First-principles data

compound	space group	system	functional	remark	E_f [eV]
tetragonal Cu2SiSe4	#121	neutral Cu-on-Si antisite, 35-atom host supercell, chemical potentials taken from the elemental phases	LDA	doubtful: it includes the strain energy of another functional's geometry	2.0
tetragonal Pd4Ti	#87	neutral Ti-on-Pd antisite, Pd-rich limit, 30-atom supercell	PBEsol	-	1.4
rhombohedral Hg6BeTe7	#146	neutral Te vacancy (site 2 of 3), 28-atom host supercell, chemical potentials taken from the elemental phases	SevenNet-0 (machine-learned potential)	-	1.6
monoclinic MoW3Ta2N6	#8	neutral Ta-on-W antisite (site 3 of 3), 36-atom host supercell, chemical potentials taken from the elemental phases	PBEsol	-	-2.0